crystal; symmetry; functional; film's extinction coefficient k at 248 nm; film's refractive index n at 248 nm
RbAu4Bi4; P42/nmc; r2SCAN, with independent particles; 2.12; 1.17
Ca2Zn17; R-3m; r2SCAN, with independent particles; 2.58; 0.76
Fe-langasite Sr3Fe3TaSi2O14; -; r2SCAN+U with the gap of HSE06, with independent particles; 0.40; 2.35
Y3ScO; Pm-3m; r2SCAN, with independent particles; 1.33; 1.40
Fe2Co5Si; Pbam; r2SCAN, with independent particles; 2.03; 1.45
SrRuO4; I41/a; r2SCAN with the gap of HSE06, with independent particles; 0.99; 2.16
Nd2Ru3Pd; R-3m; r2SCAN, with independent particles; 2.73; 1.65
Y2FeCrO6; P21/c; r2SCAN+U with the gap of HSE06, with independent particles; 0.40; 2.45
BaLa2MnS5; I4/mcm; r2SCAN with the gap of HSE06, with independent particles; 1.25; 2.75
Ag2ZnGa; Fm-3m; r2SCAN, with independent particles; 1.90; 0.72
FeSbO4; I41md; r2SCAN+U with the gap of HSE06, with independent particles; 0.87; 2.46
Ca2Sn3O8; C2/m; r2SCAN with the gap of HSE06, with independent particles; 0.08; 2.11
Ag2HgSe2; C2/m; r2SCAN+rVV10 with the gap of HSE06, with independent particles; 2.05; 2.25
Sr3FeWO7; I4mm; r2SCAN+U with the gap of HSE06, with independent particles; 0.99; 2.29
ScZr2In; I4/mmm; r2SCAN+rVV10, with independent particles; 2.06; 1.62
KPd3Tl2; P6/mmm; r2SCAN, with independent particles; 1.53; 1.35